{"formula": "the reaction CCHCHCHCCH2CH2CHO* + O* → CCHCHCHCCH2CH2CO* + OH* on Rh(111)", "xc": "rev-vdW-DF2", "remark": "this method missed its lab check", "E_act vs. separately adsorbed reactants [eV]": 0.95}